Calculated properties

| compound | space group | theory | shear modulus of elasticity [GPa] | modulus of elasticity [GPa] |
|---|---|---|---|---|
| monoclinic BaRhSn | P2₁/c, monoclinic | r2SCAN meta-GGA | 15 | 39 |